Computed values

[PW6B95-D3(BJ)//ωB97X-D3(BJ)] gas-phase abstraction Ir(MeCp)(cod) + OH → Ir(cyclo[C(CH2)CHCHCHCH])(cod) + H2O, cod: 1,5-cyclooctadiene (remark: the same calculation in ωB97M-V missed its lab check on activation energies): activation enthalpy at 298 K (from separated reactants, doublet path) = -27.1 kJ/mol
[r2SCAN-D4//PBE0-D3(BJ)] gas-phase reaction TaO(NMe2)3 → Ta(O)H(NMe2)2 + MeN=CH2 (remark: not checked against measurements; the saddle lies below the separated products): activation enthalpy at 298 K (one step) = 190.7 kJ/mol
[r2SCAN-D4//ωB97X-D3(BJ)] gas-phase oxidative-addition pathway from IrCl3 + NH3 to IrH(NH2)Cl3 (remark: the same calculation in ωB97M-V missed its lab check on activation energies; spin-contaminated; strong spin-orbit coupling is left out): activation enthalpy at 298 K (from separated reactants, singlet path) = -19.9 kJ/mol
[ωB97M(2)//PBE0-D3(BJ)] gas-phase reaction TeH(OtBu) → TeH(OH) + Me2C=CH2 (remark: not checked against measurements): activation enthalpy at 298 K (one step) = 224.8 kJ/mol
[r2SCAN-D4//PBE0-D3(BJ)] gas-phase reaction AlH2(SiMe3) → AlH + SiHMe3 (remark: not checked against measurements): activation enthalpy at 298 K (one step) = 147.3 kJ/mol
[r2SCAN-D4//PBE0-D3(BJ)] gas-phase reaction Hf(NEtMe)4 + H2S → Hf(NEtMe)3(SH) + HNEtMe (remark: not checked against measurements; the barrier from the reactants' complex may be much higher): activation enthalpy at 298 K (one step, from separated reactants) = -9.9 kJ/mol
[ωB97M-V//ωB97X-D3(BJ)] vapor-phase SiH2 insertion into a bond of SiCl(CH3)3 producing CH3SiH2SiCl(CH3)CH3 (remark: this method missed its lab check on activation energies): activation enthalpy at 298 K (from separated reactants, singlet path) = 34.8 kJ/mol
[r2SCAN-D4//PBE0-D3(BJ)] gas-phase reaction Al(acac)3 + HF → AlF(acac)2 + Hacac, acac: acetylacetonato (remark: not checked against measurements; the barrier from the reactants' complex may be much higher): activation enthalpy at 298 K (one step, from separated reactants) = 102.1 kJ/mol
[r2SCAN-D4//PBE0-D3(BJ)] gas-phase reaction Ge(NEt2)4 + H2O → Ge(NEt2)3(OH) + HNEt2 (remark: not checked against measurements; the barrier from the reactants' complex may be much higher): activation enthalpy at 298 K (one step, from separated reactants) = 62.1 kJ/mol
[PBE0-D3(BJ)] gas-phase reaction SbH2(vinyl) → SbH3 + C2H2 (remark: not checked against measurements): activation enthalpy at 298 K (one step) = 299.8 kJ/mol, activation entropy at 298 K and 1 bar (one step) = 11 J/(mol K)
[ωB97M-V//PBE0-D3(BJ)] gas-phase reaction CoCp(CO)2 + HF → CoF(CO)2 + CpH (remark: not checked against measurements; unsure, as CCSD(T) disagrees; the products need a change of spin; the barrier from the reactants' complex may be much higher): activation enthalpy at 298 K (one step, from separated reactants) = 136.4 kJ/mol, Gibbs energy of activation at 298 K and 1 bar (one step, from separated reactants) = 176 kJ/mol, Gibbs energy of activation at 500 K and 1 bar (one step, from separated reactants) = 205 kJ/mol, Gibbs energy of activation at 700 K and 1 bar (one step, from separated reactants) = 234 kJ/mol
[ωB97M-V//ωB97X-D3(BJ)] the gas-phase addition WOCl4 + SiH4 → W(SiH3)(OH)Cl4 (remark: not checked against measurements): activation enthalpy at 298 K (from separated reactants, singlet path) = 203.2 kJ/mol
[PW6B95-D3(BJ)//ωB97X-D3(BJ)] reaction GaF3(g) + Si2H6(g) → Ga(SiH3)F2(g) + SiH3F(g) (remark: not checked against measurements): activation enthalpy at 298 K (from separated reactants, singlet path) = 25.3 kJ/mol
[PW6B95-D3(BJ)//ωB97X-D3(BJ)] gas-phase oxidative-addition pathway from RhCl(CO) + CH4 to RhH(CH3)Cl(CO) (remark: the same calculation in ωB97M-V missed its lab check on activation energies): activation enthalpy at 298 K (from separated reactants, singlet path) = 7.0 kJ/mol
[ωB97M-V//ωB97X-D3(BJ)] gas-phase reaction Si(CH3)2(N(CH3)2)2 + cyclo[CH2SiH2CH2SiH2] → Si(CH3)2(N(CH3)2)(CH2SiH2CH2SiH2N(CH3)2), second reactant: a molecular model of a carbosilane ring of two Si; surface modeled: a low-k organosilicate (remark: not checked against measurements): activation enthalpy at 298 K (from separated reactants, singlet path) = 142.3 kJ/mol
[PW6B95-D3(BJ)//ωB97X-D3(BJ)] reaction SiCl(CH3)3(g) + SiH4(g) → CH3Si(CH3)2SiH3(g) + HCl(g) (remark: not checked against measurements): activation enthalpy at 298 K (from separated reactants, singlet path) = 237.5 kJ/mol
[CCSD(T)//PBE0-D3(BJ)] gas-phase reaction CoBr2 + SiH4 → CoHBr + SiH3Br (remark: not checked against measurements; the saddle lies below the separated products; oxidative addition wasn't searched): activation enthalpy at 298 K (one step, from separated reactants) = 77.1 kJ/mol
[CCSD(T)//PBE0-D3(BJ)] gas-phase reaction Si(nBu)(OMe)3 → SiH(OMe)3 + C4H8, C4H8: 1-butene (remark: not checked against measurements): activation enthalpy at 298 K (one step) = 325.9 kJ/mol
[ωB97M-V//ωB97X-D3(BJ)] the gas-phase protolysis NbF5 + HI → NbF4I + HF (remark: this method missed its lab check on activation energies; the saddle lies below the separated products): activation enthalpy at 298 K (from separated reactants, singlet path) = 44.0 kJ/mol
[PBE0-D3(BJ)] gas-phase reaction Si(CH3)3(N(C(CH3)(NCH3))(CH3)) → CH3NC(CH3)NCH2 + SiH(CH3)3 (remark: the same calculation in ωB97M-V missed its lab check on main-group barriers): activation enthalpy at 298 K (one step) = 297.0 kJ/mol, activation entropy at 298 K and 1 bar (one step) = -11 J/(mol K)
[ωB97M(2)//PBE0-D3(BJ)] gas-phase reaction Pt(MeCp)Me3 + H2 → PtHMe3 + MeCpH (remark: not checked against measurements; the saddle lies below the separated products; oxidative addition wasn't searched): activation enthalpy at 298 K (one step, from separated reactants) = 176.7 kJ/mol
[PBE0-D3(BJ)//ωB97X-D3(BJ)] gas-phase reaction Ru(C2H5)Cp(CO)2 + Si(OH)(OSiH3)3 → RuCp(OH)(CO)2 + Si(OSiH3)3(CH2CH3), second reactant: a molecular model of a lone silanol; surface modeled: silica (remark: not checked against measurements): activation enthalpy at 298 K (from separated reactants, singlet path) = 224.6 kJ/mol
[PBE0-D3(BJ)] gas-phase reaction Si(NHEt)(NMe2)3 → Si(NH2)(NMe2)3 + C2H4 (remark: not checked against measurements): activation enthalpy at 298 K (one step) = 282.4 kJ/mol, activation entropy at 298 K and 1 bar (one step) = 0 J/(mol K)
[PBE0-D3(BJ)] gas-phase reaction SnBr4 + NH3 → SnBr3(NH2) + HBr (remark: not checked against measurements; the saddle lies below the separated products; the barrier from the reactants' complex may be much higher): activation enthalpy at 298 K (one step, from separated reactants) = 62.2 kJ/mol, activation entropy at 298 K and 1 bar (one step, from separated reactants) = -129 J/(mol K)